Calculated properties

formula & symmetry & case & functional & remark & result \\
\hline
CuO & P42/mmc & (101) surface, 10.1 Å film & r²SCAN & - & electronic DOS in a window of about ±0.2 eV centered on the Fermi energy 0.573 states/eV per atom \\
hcp nickel & - & (0001) surface, 4.0 Å film & GGA-PBE & - & electronic DOS in a window of about ±0.2 eV centered on the Fermi energy 1.724 states/eV per atom; DOS spin polarization near EF -79.55 %; maximum site-projected spin moment 0.720 Bohr magnetons \\
Li4Mg & C2/m & - & WC & - & electronic DOS in a window of about ±0.2 eV centered on the Fermi energy 0.501 states/eV per atom \\
CoAuPb4 & I422 & (100) surface, 6.9 Å film & LDA & - & electronic DOS in a window of about ±0.2 eV centered on the Fermi energy 0.615 states/eV per atom \\
LaNi2Ge2 & I4/mmm & (100) surface, 6.2 Å film & r²SCAN & - & electronic DOS in a window of about ±0.2 eV centered on the Fermi energy 0.555 states/eV per atom \\
D023 zirconium trialuminide & - & (100) surface, 8.0 Å film & r²SCAN & - & electronic DOS in a window of about ±0.2 eV centered on the Fermi energy 0.469 states/eV per atom \\
face-centered cubic palladium & - & (001) surface, 11.7 Å film & GGA-PBEsol & - & electronic DOS in a window of about ±0.2 eV centered on the Fermi energy 2.099 states/eV per atom \\
AgAl & I41/amd & (001) surface, 12.5 Å film & r²SCAN & doubtful & electronic DOS in a window of about ±0.2 eV centered on the Fermi energy 0.417 states/eV per atom \\
InAl2P3 & P3m1 & two-dimensional crystal, 2 layers & GGA-PBEsol & - & electronic DOS in a window of about ±0.2 eV centered on the Fermi energy 0.473 states/eV per atom \\
B2 ScCu & - & (110) surface, 4.6 Å film & optB86b-vdW & - & electronic DOS in a window of about ±0.2 eV centered on the Fermi energy 1.102 states/eV per atom \\
Ni4As3Bi & Imm2 & (100) surface, 5.5 Å film & GGA-PBEsol & - & electronic DOS in a window of about ±0.2 eV centered on the Fermi energy 0.482 states/eV per atom \\
cadmium tin diarsenide & R-3m & (11-20) surface, 7.9 Å film & LDA & - & electronic DOS in a window of about ±0.2 eV centered on the Fermi energy 0.444 states/eV per atom \\
Co3Ag & I4/mmm & - & PW91 & - & electronic DOS in a window of about ±0.2 eV centered on the Fermi energy 1.326 states/eV per atom; average Fermi velocity 2.552 10⁵ m/s; DOS spin polarization near EF -77.59 %; maximum site-projected spin moment 1.763 Bohr magnetons \\
D019 WCo3 & P63/mmc & (0001) surface, 8.2 Å film & AM05 & - & electronic DOS in a window of about ±0.2 eV centered on the Fermi energy 1.052 states/eV per atom; DOS spin polarization near EF -50.61 %; maximum site-projected spin moment 0.629 Bohr magnetons \\
Al2Ni & P-3m1 & - & GGA-PBEsol & - & electronic DOS in a window of about ±0.2 eV centered on the Fermi energy 0.383 states/eV per atom; average Fermi velocity 6.331 10⁵ m/s \\
Al2NP & R-3m & (11-20) surface, 7.8 Å film & GGA-PBEsol & - & electronic DOS in a window of about ±0.2 eV centered on the Fermi energy 0.268 states/eV per atom \\
columbium & Im-3m & (110) surface, 9.3 Å film & GGA-PBEsol & - & electronic DOS in a window of about ±0.2 eV centered on the Fermi energy 1.284 states/eV per atom \\
TiVO4 & P-421m & (100) surface, 6.8 Å film & PW91 & doubtful & electronic DOS in a window of about ±0.2 eV centered on the Fermi energy 0.271 states/eV per atom; DOS spin polarization near EF 89.13 % \\
cobalt monoboride & - & slab model of the (100) surface, about 8 Å thick, with Ni for the outermost Co & PW91 & - & electronic DOS in a window of about ±0.2 eV centered on the Fermi energy 0.439 states/eV per atom \\
nickel monoaluminide & - & slab model of the (110) surface, about 14 Å thick, with Mg for the outermost Al & LDA & - & electronic DOS in a window of about ±0.2 eV centered on the Fermi energy 0.448 states/eV per atom \\
frohbergite (iron ditelluride) & - & (010) surface, 6.2 Å film & GGA-PBE & doubtful & electronic DOS in a window of about ±0.2 eV centered on the Fermi energy 0.793 states/eV per atom \\
PtNiGeSi & P4mm & - & GGA-PBE & - & electronic DOS in a window of about ±0.2 eV centered on the Fermi energy 0.264 states/eV per atom; average Fermi velocity 6.103 10⁵ m/s; GH 50.12 GPa; polycrystalline Young's modulus (Hill) 135.1 GPa; c11 172.8 GPa; c12 143.5 GPa \\
PdCd3 & Pm-3m & (111) surface, 4.8 Å film & vdW-DF-cx & doubtful & electronic DOS in a window of about ±0.2 eV centered on the Fermi energy 0.312 states/eV per atom \\
ullmannite-type PdSbS & P213 & (001) surface, 6.3 Å film & r²SCAN & - & electronic DOS in a window of about ±0.2 eV centered on the Fermi energy 0.432 states/eV per atom \\